Computed values

Task: estimate the r2SCAN+rVV10 result for CsKLiI₃ in No. 63.
Answer: electrons per atom (filled shells, Cs 5p) 6.0, band centre from the valence band top (filled shells, Cs 5p) -7.08 eV, electrons per atom (filled shells, K 3p) 6.0, band centre from the valence band top (filled shells, K 3p) -12.27 eV, electrons per atom (filled shells, I 5p) 5.7 and band centre from the valence band top (filled shells, I 5p) -0.77 eV

Task: estimate the r2SCAN result for Y₄AgIn in No. 123.
Answer: electrons per atom (filled shells, Y 4d) 2.1, band centre from the Fermi level (filled shells, Y 4d) -1.29 eV, electrons per atom (filled shells, Ag 4d) 9.7, band centre from the Fermi level (filled shells, Ag 4d) -5.19 eV, electrons per atom (filled shells, In 5s) 1.2 and band centre from the Fermi level (filled shells, In 5s) -5.69 eV

Q: What does r2SCAN+rVV10 give for NaLiCdTe₂ in No. 156?
A: The electrons per atom (filled shells, Cd 4d) is 10, the band centre from the valence band top (filled shells, Cd 4d) is -8.35 eV, the electrons per atom (filled shells, Te 5s) is 1.8, the band centre from the valence band top (filled shells, Te 5s) is -10.32 eV, the electrons per atom (filled shells, Te 5p) is 5.2 and the band centre from the valence band top (filled shells, Te 5p) is -1.60 eV.

Task: estimate the r2SCAN result for Ti2SiP3 in P-4m2.
Answer: electrons per atom (filled shells, Ti 3d) 3.0, band centre from the Fermi level (filled shells, Ti 3d) -2.39 eV, electrons per atom (filled shells, Si 3p) 2.8, electrons per atom (filled shells, P 3p) 3.6 and band centre from the Fermi level (filled shells, P 3p) -3.88 eV

Task: estimate the r2SCAN result for YbAg₂Si₂ in No. 139.
Answer: electrons per atom (filled shells, Yb 5d) 2.0, band centre from the Fermi level (filled shells, Yb 5d) -3.82 eV, electrons per atom (filled shells, Yb 4f) 13.7, band centre from the Fermi level (filled shells, Yb 4f) -0.32 eV, electrons per atom (filled shells, Ag 4d) 9.7 and band centre from the Fermi level (filled shells, Ag 4d) -5.60 eV

Q: What does r2SCAN give for Na₂SnSiO₄(CO₃) in No. 11?
A: The electrons per atom (filled shells, C 2p) is 1.4, the band centre from the valence band top (filled shells, C 2p) is -5.53 eV, the electrons per atom (filled shells, O 2p) is 5.0 and the band centre from the valence band top (filled shells, O 2p) is -2.54 eV.

Task: estimate the r2SCAN result for Ca3Pd5Al2 in P4/mbm.
Answer: electrons per atom (filled shells, Pd 4d) 9.5, band centre from the Fermi level (filled shells, Pd 4d) -3.25 eV, electrons per atom (filled shells, Al 3p) 2.3 and band centre from the Fermi level (filled shells, Al 3p) -3.23 eV

Task: estimate the r2SCAN result for RhIr2Te6 in C2/m.
Answer: electrons per atom (filled shells, Rh 4d) 8.3, band centre from the Fermi level (filled shells, Rh 4d) -3.24 eV, electrons per atom (filled shells, Ir 5d) 8.0, band centre from the Fermi level (filled shells, Ir 5d) -3.21 eV, electrons per atom (filled shells, Te 5s) 1.8 and band centre from the Fermi level (filled shells, Te 5s) -12.16 eV

Q: What does r2SCAN give for AgSnO(PO₄) in No. 15?
A: The electrons per atom (filled shells, Ag 4d) is 9.9, the band centre from the valence band top (filled shells, Ag 4d) is -1.20 eV, the electrons per atom (filled shells, Sn 5s) is 0.6, the band centre from the valence band top (filled shells, Sn 5s) is -8.40 eV, the electrons per atom (filled shells, Sn 5p) is 0.9 and the band centre from the valence band top (filled shells, Sn 5p) is -6.18 eV.

Task: estimate the r2SCAN result for Y₅Cu₄Ag in No. 123.
Answer: electrons per atom (filled shells, Y 4d) 2.2, band centre from the Fermi level (filled shells, Y 4d) -1.94 eV, electrons per atom (filled shells, Cu 3d) 9.7, band centre from the Fermi level (filled shells, Cu 3d) -3.14 eV, electrons per atom (filled shells, Ag 4d) 9.7 and band centre from the Fermi level (filled shells, Ag 4d) -5.30 eV

Q: What does r2SCAN give for ordered PdSn₀.₇₅Ge₀.₂₅ in No. 6?
A: The electrons per atom (filled shells, Pd 4d) is 9.3, the band centre from the Fermi level (filled shells, Pd 4d) is -3.74 eV, the electrons per atom (filled shells, Sn 5s) is 1.4, the band centre from the Fermi level (filled shells, Sn 5s) is -7.67 eV, the electrons per atom (filled shells, Sn 5p) is 2.5 and the band centre from the Fermi level (filled shells, Sn 5p) is -3.58 eV.

Q: What does r2SCAN+rVV10 give for C₁₃H₂₁NO₂S₂ in No. 4?
A: The electrons per atom (filled shells, C 2p) is 2.9, the band centre from the valence band top (filled shells, C 2p) is -4.64 eV, the electrons per atom (filled shells, H 1s) is 0.7, the band centre from the valence band top (filled shells, H 1s) is -5.02 eV, the electrons per atom (filled shells, O 2p) is 4.8 and the band centre from the valence band top (filled shells, O 2p) is -3.17 eV.

Q: What does r2SCAN+rVV10 give for C₁₄H₁₀ClNO₂ in No. 9?
A: The electrons per atom (filled shells, N 2p) is 3.7, the band centre from the valence band top (filled shells, N 2p) is -5.30 eV, the electrons per atom (filled shells, Cl 3p) is 5.1 and the band centre from the valence band top (filled shells, Cl 3p) is -3.39 eV.

Task: estimate the r2SCAN+rVV10 result for Ni₂HfSe₃ in No. 11.
Answer: electrons per atom (filled shells, Ni 3d) 8.8, band centre from the Fermi level (filled shells, Ni 3d) -2.06 eV, electrons per atom (filled shells, Hf 5d) 3.0, electrons per atom (filled shells, Se 4p) 4.5 and band centre from the Fermi level (filled shells, Se 4p) -3.67 eV

Q: What does r2SCAN give for RbGeB3O7 in Pna21?
A: The electrons per atom (filled shells, Rb 4p) is 6.0, the band centre from the valence band top (filled shells, Rb 4p) is -8.09 eV, the electrons per atom (filled shells, Ge 4s) is 0.6, the band centre from the valence band top (filled shells, Ge 4s) is -7.83 eV, the electrons per atom (filled shells, Ge 4p) is 1.0 and the band centre from the valence band top (filled shells, Ge 4p) is -4.50 eV.

Q: What does r2SCAN+rVV10 give for Nb₃TeI₆Br in No. 156?
A: The electrons per atom (filled shells, I 5p) is 5.1, the band centre from the valence band top (filled shells, I 5p) is -2.98 eV, the electrons per atom (filled shells, Br 4p) is 5.4 and the band centre from the valence band top (filled shells, Br 4p) is -3.38 eV.

Task: estimate the r2SCAN result for Ba₃Al₁₀TiO₂₀ in No. 12.
Answer: electrons per atom (filled shells, Ba 5p) 5.9, band centre from the valence band top (filled shells, Ba 5p) -10.00 eV, electrons per atom (filled shells, Al 3p) 0.7, band centre from the valence band top (filled shells, Al 3p) -3.26 eV, electrons per atom (filled shells, Ti 3d) 1.9 and band centre from the valence band top (filled shells, Ti 3d) -3.13 eV

Task: estimate the r2SCAN+U result for KLiWF₆ in No. 15.
Answer: electrons per atom (filled shells, K 3p) 6.0, band centre from the valence band top (filled shells, K 3p) -12.28 eV, electrons per atom (filled shells, W 5d) 3.3, band centre from the valence band top (filled shells, W 5d) -4.00 eV, electrons per atom (filled shells, F 2p) 5.6 and band centre from the valence band top (filled shells, F 2p) -4.95 eV

Task: estimate the r2SCAN result for Ba2PtH6 in Cmce.
Answer: electrons per atom (filled shells, Ba 5p) 6.0, band centre from the valence band top (filled shells, Ba 5p) -12.03 eV, electrons per atom (filled shells, Pt 5d) 9.1, band centre from the valence band top (filled shells, Pt 5d) -2.32 eV, electrons per atom (filled shells, H 1s) 1.4 and band centre from the valence band top (filled shells, H 1s) -2.46 eV

Task: estimate the r2SCAN result for Ta2NbWCo2 in Fmm2.
Answer: electrons per atom (filled shells, Co 3d) 7.8 and band centre from the Fermi level (filled shells, Co 3d) -2.29 eV

Q: What does r2SCAN+rVV10 give for C₃₀H₃₀Gd₂N₂O₁₆ in No. 2?
A: The electrons per atom (filled shells, Gd 4f) is 7.1, the band centre from the valence band top (filled shells, Gd 4f) is -2.28 eV, the electrons per atom (filled shells, C 2p) is 2.6, the band centre from the valence band top (filled shells, C 2p) is -4.51 eV, the electrons per atom (filled shells, O 2p) is 4.7 and the band centre from the valence band top (filled shells, O 2p) is -2.83 eV.

Q: What does r2SCAN give for Ta₄BC₂ in No. 63?
A: The electrons per atom (filled shells, Ta 5d) is 3.8, the band centre from the Fermi level (filled shells, Ta 5d) is -3.73 eV, the electrons per atom (filled shells, B 2p) is 2.6, the band centre from the Fermi level (filled shells, B 2p) is -3.59 eV, the electrons per atom (filled shells, C 2p) is 3.3 and the band centre from the Fermi level (filled shells, C 2p) is -5.01 eV.

Task: estimate the r2SCAN result for Pd2Bi in Cmc21.
Answer: electrons per atom (filled shells, Pd 4d) 9.4, band centre from the Fermi level (filled shells, Pd 4d) -2.79 eV, electrons per atom (filled shells, Bi 6s) 1.7, band centre from the Fermi level (filled shells, Bi 6s) -11.42 eV, electrons per atom (filled shells, Bi 6p) 3.1 and band centre from the Fermi level (filled shells, Bi 6p) -3.92 eV

Task: estimate the r2SCAN result for LiBa2Cu3Sb4 in P-4m2.
Answer: electrons per atom (filled shells, Ba 5p) 6.0, band centre from the Fermi level (filled shells, Ba 5p) -13.46 eV, electrons per atom (filled shells, Cu 3d) 9.8, band centre from the Fermi level (filled shells, Cu 3d) -2.84 eV, electrons per atom (filled shells, Sb 5s) 1.8 and band centre from the Fermi level (filled shells, Sb 5s) -9.14 eV

Q: What does r2SCAN+rVV10 give for Ba₃CeCrS₆ in No. 167?
A: The electrons per atom (filled shells, Ba 5p) is 6.0, the band centre from the valence band top (filled shells, Ba 5p) is -13.61 eV, the electrons per atom (filled shells, Ce 5d) is 1.9, the electrons per atom (filled shells, Ce 4f) is 1.2, the band centre from the valence band top (filled shells, Ce 4f) is -0.37 eV and the electrons per atom (filled shells, Cr 3d) is 4.7.

Task: estimate the r2SCAN result for La₃Al₂Sn₄ in No. 12.
Answer: electrons per atom (filled shells, Sn 5s) 1.3, band centre from the Fermi level (filled shells, Sn 5s) -7.85 eV, electrons per atom (filled shells, Sn 5p) 2.7 and band centre from the Fermi level (filled shells, Sn 5p) -2.83 eV

Q: What does r2SCAN give for SrLaMgRuO6 in Pc?
A: The electrons per atom (filled shells, La 5d) is 1.2, the band centre from the valence band top (filled shells, La 5d) is -3.11 eV, the electrons per atom (filled shells, La 4f) is 0.2, the band centre from the valence band top (filled shells, La 4f) is -2.17 eV, the electrons per atom (filled shells, Ru 4d) is 5.5 and the band centre from the valence band top (filled shells, Ru 4d) is -4.17 eV.

Q: What does r2SCAN give for Ca₂Au₇In in No. 115?
A: The electrons per atom (filled shells, Au 5d) is 9.8, the band centre from the Fermi level (filled shells, Au 5d) is -4.53 eV, the electrons per atom (filled shells, In 5s) is 1.4, the band centre from the Fermi level (filled shells, In 5s) is -5.62 eV, the electrons per atom (filled shells, In 5p) is 2.4 and the band centre from the Fermi level (filled shells, In 5p) is -3.57 eV.

Q: What does r2SCAN give for YPt₆Sb in No. 123?
A: The electrons per atom (filled shells, Sb 5p) is 3.0 and the band centre from the Fermi level (filled shells, Sb 5p) is -5.97 eV.

Task: estimate the r2SCAN result for SrFeGa₄ in No. 51.
Answer: electrons per atom (filled shells, Fe 3d) 6.9, band centre from the Fermi level (filled shells, Fe 3d) -2.40 eV, electrons per atom (filled shells, Ga 4s) 1.2, band centre from the Fermi level (filled shells, Ga 4s) -6.08 eV, electrons per atom (filled shells, Ga 4p) 2.2 and band centre from the Fermi level (filled shells, Ga 4p) -3.24 eV

Task: estimate the r2SCAN result for NpIr₂B₂C in No. 139.
Answer: electrons per atom (filled shells, Np 6d) 2.1, band centre from the Fermi level (filled shells, Np 6d) -3.72 eV, electrons per atom (filled shells, Np 5f) 4.0, band centre from the Fermi level (filled shells, Np 5f) -0.99 eV, electrons per atom (filled shells, Ir 5d) 7.8 and band centre from the Fermi level (filled shells, Ir 5d) -3.25 eV

Task: estimate the r2SCAN result for Ba₃SrTe₂O₉ in No. 164.
Answer: electrons per atom (filled shells, O 2p) 5.1 and band centre from the Fermi level (filled shells, O 2p) -4.36 eV